First-principles data

Crystal, Space group, Case, Functional, Remark, Result
rhenium, P6_3/mmc, "slip by 1/3[1-100] on the (0001) plane, biaxially compressed by 2% in the plane", r²SCAN, not checked against measurements, unstable stacking fault energy (relaxed only along the normal) 738 mJ/m²; fraction of the slip at the energy's maximum (relaxed only along the normal) 0.56; greatest restoring stress (relaxed only along the normal) 12.99 GPa; fault energy after the whole slip (relaxed only along the normal) 205 mJ/m²
aluminum antimonide, F-43m, "slip by 1/2[1-10] on the (111) plane, shuffle-set slip, 2×10²⁰ conduction electrons per cubic centimeter", r²SCAN, not checked against measurements, unstable stacking fault energy (relaxed only along the normal) 953 mJ/m²; fraction of the slip at the energy's maximum (relaxed only along the normal) 0.5; greatest restoring stress (relaxed only along the normal) 7.38 GPa
Cu3Pt, Pm-3m, "slip by 1/2[110] on (001), between atomic planes 1.84 Å apart", r²SCAN, not checked against measurements, unstable stacking fault energy (relaxed only along the normal) 850 mJ/m²; fraction of the slip at the energy's maximum (relaxed only along the normal) 0.5; greatest restoring stress (relaxed only along the normal) 10.96 GPa; fault energy after the whole slip (relaxed only along the normal) -19.9 mJ/m²
germanium, Fd-3m, "slip by 1/2[1-10] on the (111) plane, shuffle-type slip, both in-plane axes elongated by 2%", LDA on r2SCAN geometries, not checked against measurements, unstable stacking fault energy (also relaxed sideways) 1216 mJ/m²
Al1 Ir1, Pm-3m, "slip by 1/2[1-11] on the (110) plane, in-plane biaxial strain of +2% (positive = tensile)", PBEsol on r2SCAN geometries, not checked against measurements; the energy rises all the way to the end, unstable stacking fault energy (relaxed only along the normal) 1540 mJ/m²
copper germanide, Pmmn, "[001](010) slip, 2.08 Å separation of the atomic planes across the slip cut, lattice constants a > c > b", r²SCAN, not checked against measurements, unstable stacking fault energy (relaxed only along the normal) 934 mJ/m²; fraction of the slip at the energy's maximum (relaxed only along the normal) 0.34; greatest restoring stress (relaxed only along the normal) 10.15 GPa
molybdenum, Im-3m, [001](100) slip, RPBE on r2SCAN geometries, not checked against measurements, unstable stacking fault energy (relaxed only along the normal) 2696 mJ/m²
gallium(III) nitride, F-43m, "slip by 1/6[11-2] on the (111) plane, glide-set slip", r²SCAN, not checked against measurements, unstable stacking fault energy (relaxed only along the normal) 1843 mJ/m²; fraction of the slip at the energy's maximum (relaxed only along the normal) 0.5; greatest restoring stress (relaxed only along the normal) 32.55 GPa; fault energy after the whole slip (relaxed only along the normal) -53.7 mJ/m²
titanium monosilicide, Pnma, "[010](101) slip, 1.02 Å separation of the atomic planes across the slip cut, lattice constants a > c > b", r²SCAN, not checked against measurements; this method probably overstates the magnetism, unstable stacking fault energy (relaxed only along the normal) 2874 mJ/m²; fraction of the slip at the energy's maximum (relaxed only along the normal) 0.5; greatest restoring stress (relaxed only along the normal) 27.29 GPa
ZnSe, F-43m, "slip by 1/6[11-2] on (111), in the glide set, with 2×10²⁰ free holes per cm³", r²SCAN, not checked against measurements, unstable stacking fault energy (relaxed only along the normal) 677 mJ/m²; fraction of the slip at the energy's maximum (relaxed only along the normal) 0.5; greatest restoring stress (relaxed only along the normal) 9.75 GPa; fault energy after the whole slip (relaxed only along the normal) 18.7 mJ/m²
silicon carbide, P6_3mc, "slip by 1/3[-12-10] on the (10-10) plane, slip plane in the smaller of the interplanar spacings, 0.89 Å", r²SCAN, not checked against measurements, unstable stacking fault energy (also relaxed sideways) 3872 mJ/m²; fraction of the slip at the energy's maximum (also relaxed sideways) 0.5
IrSi, Pnma, "slip by [010] on (101), between atomic planes 1.69 Å apart, axes b < a < c", LDA on r2SCAN geometries, not checked against measurements, unstable stacking fault energy (relaxed only along the normal) 1503 mJ/m²
TiN, Fm-3m, "slip by 1/2[1-10] on (110), under 2% tensile biaxial strain in the plane", RPBE on r2SCAN geometries, not checked against measurements, unstable stacking fault energy (relaxed only along the normal) 1066 mJ/m²
SnO2, P42/mnm, "slip by [10-1] on (101), between atomic planes 1.03 Å apart", r²SCAN, not checked against measurements, unstable stacking fault energy (relaxed only along the normal) 3390 mJ/m²; fraction of the slip at the energy's maximum (relaxed only along the normal) 0.31; greatest restoring stress (relaxed only along the normal) 33.50 GPa
silicon, Fd-3m, "slip by 1/2[1-10] on the (111) plane, on the shuffle plane, hole density nh = 10×10²⁰ /cm³ (free carriers)", PBEsol on r2SCAN geometries, not checked against measurements, unstable stacking fault energy (relaxed only along the normal) 1403 mJ/m²
titanium digermanide, Fddd, "slip by 1/2[1-10] on the (001) plane, interplanar spacing at the slip plane 2.19 Å, lattice parameters b < a < c", LDA on r2SCAN geometries, not checked against measurements, unstable stacking fault energy (relaxed only along the normal) 1266 mJ/m²
gallium(III) arsenide, F-43m, "slip by 1/2[1-10] on the (111) plane, on the shuffle plane, hole density nh = 10×10²⁰ /cm³ (free carriers)", HSE06 on r2SCAN geometries, not checked against measurements; the cell has little or no gap, unstable stacking fault energy (relaxed only along the normal) 1293 mJ/m²
aluminum nitride, P6_3mc, "slip by 1/3[-12-10] on the (10-10) plane, slip plane in the smaller of the interplanar spacings, 0.90 Å", LDA on r2SCAN geometries, not checked against measurements, unstable stacking fault energy (relaxed only along the normal) 4239 mJ/m²
gallium(III) oxide, R-3c, "slip by 1/3[11-20] on the (0001) plane, interlayer distance across the slip plane: 0.59 Å", r²SCAN, not checked against measurements, unstable stacking fault energy (relaxed only along the normal) 2627 mJ/m²; fraction of the slip at the energy's maximum (relaxed only along the normal) 0.56; greatest restoring stress (relaxed only along the normal) 27.71 GPa
Pb, Fm-3m, slip by 1/2[1-10] on (110), LDA on r2SCAN geometries, not checked against measurements, unstable stacking fault energy (relaxed only along the normal) 176 mJ/m²
Sc, P63/mmc, slip by 1/3[-12-10] on (10-10), RPBE on r2SCAN geometries, not checked against measurements, unstable stacking fault energy (relaxed only along the normal) 224 mJ/m²
Au1 Cu3, Pm-3m, "slip by 1/6[11-2] on the (111) plane, slip between atomic layers 2.12 Å apart, 2% in-plane biaxial tension", RPBE on r2SCAN geometries, not checked against measurements, unstable stacking fault energy (relaxed only along the normal) 175 mJ/m²; fault energy after the whole slip (relaxed only along the normal) 139 mJ/m²
beryllia, P6_3mc, "slip by 1/3[-12-10] on the (10-10) plane, interlayer distance across the slip plane: 1.55 Å", LDA on r2SCAN geometries, not checked against measurements, unstable stacking fault energy (also relaxed sideways) 2642 mJ/m²
GaP, F-43m, "slip by 1/6[11-2] on (111), in the glide set, beside an intrinsic fault, as in twinning", r²SCAN, not checked against measurements, "unstable stacking fault energy (relaxed only along the normal, relative to the perfect crystal) 1461 mJ/m²; fraction of the slip at the energy's maximum (relaxed only along the normal) 0.5; greatest restoring stress (relaxed only along the normal) 21.04 GPa; fault energy after the whole slip (relaxed only along the normal, relative to the perfect crystal) 42.2 mJ/m²"